aminated monoclinic HfO2(001) (bridging NH2: 3.8 nm⁻², bridging OH: 3.8 nm⁻²), surface Hf atom (bonded to 5 O, and to O of the adsorbate; 1.4 Å below the adsorbate-free surface's top heavy atom) beside reacted CoCp(CO)2 (turned into C7H7CoNO2 (with NH2 from the slab, on Hf)), 0.95 nm⁻² coverage by r2SCAN ΔSCF on r2SCAN+rVV10 geometries (remark: its lab check passed, but had no case like this; the surface is metastable, as it has a lower form; other products may be lower; less sure for a transition metal in a compound) → initial-state part of the Hf 4f7/2 shift (relative to the substrate's own line) -0.15 eV